DFT results

| crystal | system | theory | remark | thermodynamically stable charge state across the entire band gap of Si [e] |
|---|---|---|---|---|
| Al on Si's site near the interface of SiO2 on Si(001) (model 3) | 1.6 Å into the amorphous SiO2 from interface 2, at a site bonded to 4 O | TASK | one site in one model; shallow levels aren't counted | -1 |
| N-site dangling bond with two Si back-bonds occupied by S instead of N, near the Si3N4/Si(001) interface | within non-crystalline Si3N4, 0.4 Å from interface no. 1 | r2SCAN | one site in one model; shallow levels aren't counted; its depth differs with its charge | 0.00 |
| interstitial O near the interface of Hf0.5Zr0.5O2/SiO2 on Si(001) | 2.8 Å into the amorphous Hf0.5Zr0.5O2 from interface 2, the first interface of SiO2 with Hf0.5Zr0.5O2, bonded to 2 Hf + 1 Zr at charge -2 | HSE06 | one site in one model; shallow levels aren't counted; the defect moves or rebonds away from this site | -2 |
| interstitial Si near the interface of Si4O5N2 on Si(001) | 1.6 Å into the Si from interface 1, bonded to 1 N + 1 O + 1 Si at charge +2, bonded to 2 Si at charge -1 | HSE06 | one site in one model; shallow levels aren't counted; the defect moves or rebonds away from this site | 0.00 |
| Ge on Si's site near the interface of HfO2/SiO2 on Si(001) | 0.7 Å into the amorphous SiO2 from interface 2, the first interface of SiO2 with HfO2, at a site bonded to 4 O | r2SCAN | one site in one model; shallow levels aren't counted; includes a wider rearrangement of the stack | -2 |
| H-decorated N_Si near the (001) Si–HfO2 interface | 8.2 Å from the bottom HfO2/Si(001) interface (interface 2), on the Si side | HSE06 | one site in one model; shallow levels aren't counted; the passivant doesn't stay bonded at the defect | 0.00 |